First-principles data

Calculations on Zn₂BeTe₃ [P3m1] (at p = 1 GPa) with PBEsol yield a frequency of the lowest Γ-point optical mode (negative values denote imaginary frequencies) of 35.52 cm^-1, an average ε∞ of 8.464, an isotropically averaged refractive index n(λ → ∞) of 2.909 and an optical birefringence (extraordinary minus ordinary) of 0.018.

With HSE06, we obtain for Fe₇Mn [Fm3̄m] (with the lattice vectors of MnNi₇) a frequency of the lowest Γ-point optical mode (negative values denote imaginary frequencies) of 122.8 cm^-1.

With HSE06+D3(BJ), we obtain for SnKFI₂ [P2₁/m] a frequency of the lowest Γ-point optical mode (negative values denote imaginary frequencies) of 42.18 cm^-1.

Calculations on TaHf₃O [Pm3̄m] with SOGGA yield a frequency of the lowest Γ-point optical mode (negative values denote imaginary frequencies) of 121.4 cm^-1.